Calculated properties

TM predicts that In4SiGeS2Te4 in Amm2 (remark: doubtful: it includes the strain energy of another functional's geometry) has a formation energy referenced to the I4mm phases of In2GeSTe2 and In2SiSTe2 of -2.970 meV per atom.